crystal & case & functional & remark & electrostatic potential step at p = 3×10¹³ cm⁻² [mV] & electrostatic potential step at p = 1×10¹³ cm⁻² [mV] & electrostatic potential step at p = 0.3×10¹³ cm⁻² [mV] & electrostatic potential difference across the undoped stack [mV] & potential step at an electron density of 0.3×10¹³ cm⁻² [mV] & potential step at an electron density of 1×10¹³ cm⁻² [mV] \\
\hline
a 4-layer stack of WS2 in AbA BcB CaC AbA stacking & sites lettered from the bottom, anions in capitals, doped by two symmetric gates, carriers at 300 K, atoms held fixed, steps are vacuum above minus below, each extrapolated to the plane midway between the outermost atoms & r2SCAN+rVV10 & this method missed its lab check & -48.9 & -108.9 & -144.3 & -162.2 & -121.3 & -61.5 \\